## Al2Mg (I4/mmm)
r²SCAN results
mass per unit volume: 2.42 g/cm3
cohesive energy: 2.94 eV per atom
N(E_F): 0.392 per eV per atom

## VNb2N3 (P-6m2)
r²SCAN results
mass per unit volume: 7.62 g/cm3
formation energy ΔE_cp relative to the most competing phases: 65 meV atom⁻¹
cohesive energy: 6.60 eV per atom
N(E_F): 0.10 per eV per atom